{"compound": "H interstitial in amorphous InGaZnO4", "method": "HSE06 (relaxed in HSE06)", "remark": "a learned potential made the glass; not checked against measurements; the RPA puts such levels lower in energy", "standard deviation σ of the site-resolved (+1/-1) charge-state transition levels (hydride centers only at charge -1) [eV]": 0.19}